Formula; Symmetry; System; Functional; Remark; Result
titanium silicocarbide; P6₃/mmc; vacancy-mediated migration of Rh, on Si's site, paired with a vacancy of Si; PBEsol on r2SCAN geometries; "not checked against measurements; a lower path may be missing; activation energies built on it missed their lab check"; "E_m in the (001) plane 0.80 eV; peak energy of the highest impurity–vacancy exchange step, measured from the most strongly bound impurity–vacancy pair 0.23 eV"
polar Pca2₁ phase of ZrO₂ with 6.25 cat.% Ba and 12.5 cat.% Ta; -; stress-free, one quasi-random Zr26Ta4Ba2O64 cell; DFT (LDA); not checked against measurements; "arithmetic mean of the Voigt and Reuss bulk moduli 198 GPa; arithmetic mean of the Voigt and Reuss shear moduli 97 GPa"
amorphous In-Ga-Zn oxide (In:Ga:Zn = 1:2:1); -; 18 Zn atoms, defect-free, quenched sample 6; DFT-r2SCAN; "not checked against measurements; a learned potential made the glass"; "Zn 1s XPS binding energy shift from the all-Zn average (initial-state approximation, mean of the 13 sites coordinated to 4 O) 0.05 eV; Zn 1s XPS binding energy shift from the all-Zn average (initial-state approximation, mean of the 5 sites coordinated to 5 O) -0.13 eV"
bare hexagonal La2O3(0001); -; reaction La(CH3COO)3* + 3 H* (on O) → La vacancy holding 3 H + La(CH3COO)3(g) at a top La atom (originally bonded to 6 O), 1.20 nm² cell; rev-vdW-DF2//r2SCAN+rVV10; "not checked against measurements; a state may be metastable"; energy cost of releasing the etch product from the surface into the gas phase 4.20 eV
oxidative addition reaction Rh(CH₂CHCH₂)(CO)₂ + N₂H₄ → Rh(CH₂CHCH₂)(NH₂)₂(CO)₂ in the gas phase; -; -; ωB97M-V//ωB97X-D3(BJ); "this method missed its lab check on activation energies; spin-contaminated"; enthalpy of the singlet transition state relative to the separated reactants at 298 K 205.7 kJ mol⁻¹
amorphous indium zinc oxide with an atomic In:Zn ratio of 1:2; -; "Zn atom (bonded to 4 O; 3.78 Å from the defect) at an O vacancy (charge 0; the missing O was bonded to 3 In and 2 Zn; nearest metals Zn at 1.6 Å, In at 1.9 Å, In at 2.4 Å, Zn at 2.4 Å and In at 2.7 Å)"; DFT-r2SCAN; "not checked against measurements; a learned potential made the glass; includes a lasting rearrangement of the glass; with the core hole its sign may differ"; "initial-state ΔBE(Zn 1s) vs. the Zn mean in the defect-free film 0.01 eV; ΔE_B(Zn 1s, initial state) with respect to the same site in the defect-free cell -0.02 eV"
intermediate formed when TiBr₄ undergoes gas-phase ligand exchange with TiCl₄ to yield TiBr₃Cl and TiBrCl₃; -; singlet, with both the old and the new bonds; PBE0-D3(BJ)//ωB97X-D3(BJ); not checked against measurements; H(298 K) − ΣH(free reactants, 298 K) 19.0 kJ mol⁻¹
monoclinic HfO₂(-111) hydroxylated with 2.3 nm⁻² terminal OH and 2.3 nm⁻² bridging OH; -; recoil ejection of Hf from the surface, kick along the outward normal to the Hf atom, which has 6 Hf-O bonds to the surface and lies 2.28 Å below the highest atom, 1.31 nm² cell at 0 K; DFT-r2SCAN; not checked against measurements; neutral Hf removal energy at frozen geometry 24.60 eV
gas-phase dissociative electron attachment e⁻ + Y(tBu)Cl2 → Y(tBu)Cl + Cl⁻; -; -; CCSD(T)//ωB97X-D3(BJ); not checked against measurements; thermodynamic threshold (T = 0 K) 1.87 eV
atom of oxygen bound to the Si termination of HfSi(210) (axes chosen so that b < c < a); -; -; rev-vdW-DF2; this method missed its lab check; energy of formation from H₂O(g) and H₂(g) -1.77 eV
gas-phase formation of VHCl₃ and BH₂Cl from VCl₄ and BH₃ via ligand exchange; -; -; ωB97X-D3(BJ); -; "length of the reacting V–Cl bond in the first reactant 2.12 Å; Mayer bond order of the first reactant's reacting vanadium–chlorine bond 1.20; atomic charge of V in the first reactant from Hirshfeld population analysis 0.34 e; bond distance d(B–H) (reactant 2, reacting bond) 1.20 Å; B–H Mayer bond order in the second reactant (reacting bond) 0.98; q_Hirshfeld(B) in reactant 2 0.18 e"
4H-silicon carbide; -; Ta(Si), 4H polytype, charge 0, spin 1/2, on the quasi-cubic site of Si, about C1 symmetry, nucleus: Si with 4 C at 1.86 to 1.91 Å, 3.04 Å from the atom with the most spin; DFT-HSE06; "not fully relaxed; the isotropic part lacks core polarization"; "²⁹Si principal hyperfine coupling constant (smallest in magnitude) -73.0 MHz; middle principal silicon-29 HFC value by magnitude -73.7 MHz; ²⁹Si HF tensor principal value A_ii (largest in magnitude) -79.0 MHz"